formula & space group & theory & heat of formation [eV atom⁻¹] \\
\hline
hexagonal NbRu3Co2 & P-6m2, #187 & AM05 & 0.19 \\
orthorhombic CuGaSeTe & I2_12_12_1, #24 & TM & -0.27 \\